Computed values

[r2SCAN+rVV10] SrCaBi6 (P4/mmm), Ba substituting for Sr, 1 in 4 (remark: doubtful): N(E) within ~0.4 eV of EF = 0.525 states/eV per atom